Computed values

[r²SCAN] silicon carbide (P6_3mc), (0001) double Shockley stacking fault (6,2), 4H crystal, layers counted towards the silicon face in Zhdanov notation, in-plane lattice expanded biaxially by 2%, fault repeat distance 50 Å (remark: not checked against measurements): calculated band gap narrowing = 0.664 eV, valence band edge relative to the perfect crystal's = 0.014 eV, conduction band edge relative to the perfect crystal's = -0.649 eV
[HSE06 on r2SCAN geometries] indium arsenide (F-43m), APB on (110), one fault every 31 Å, translated parallel to the plane from the ideal position, stretched 3% perpendicular to it at constant stress, mechanical work included (remark: not checked against measurements; the cell has little or no gap; a shift away from the gap comes only from the repetition; the bands overlap): calculated band gap narrowing = 0.128 eV, valence band edge relative to the perfect crystal's = 0.209 eV, conduction band edge relative to the perfect crystal's = 0.081 eV